* formation of trigonal-bipyramidal [GaCl2(H2O)3]⁺(aq) from octahedral [GaCl2(H2O)4]⁺(aq) (both singlets), balanced by liquid water: ωB97M-V/SMD//B3LYP-D4 with no outer waters (remark: not checked against measurements) change in standard Gibbs free energy at 25 °C 13.0 kJ mol⁻¹